Simulation summary

[derived from Berry phases for the Born charges (r²SCAN)] tetragonal Ta2MoO6 (space group P42/mnm, tetragonal): largest principal component of the Born dynamical charge on tantalum = 10.83 e